[r²SCAN] LiNO3 [R-3c], neutral V_Li defect, 30-atom simulation cell: total spin magnetic moment of the cell = 1 μB, largest atomic spin magnetic moment = 0.043 μB
[PBE0@PBE] WMo3S8 [Pmm2], neutral W_Mo defect (site 3 of 3), 24-atom simulation cell: computed largest eigenvalue gap in the neighborhood of the Fermi level = 1.958 eV, computed HOMO-LUMO gap = 1.958 eV
[GGA-PBEsol] Sn3STe2 [P-3m1], As_Te defect, 1 in every 8 substituted: lattice constant a = 4.260 angstrom, unit-cell edge length c = 10.60 angstrom, mean dopant–neighbour distance over the 6 closest atoms = 2.942 angstrom, relative change in mean atomic volume = -1.772 %
[PET-OMat-S (machine-learned potential)] CoNiSi4 [P4/nmm]: formation energy per atom = -0.42 eV atom⁻¹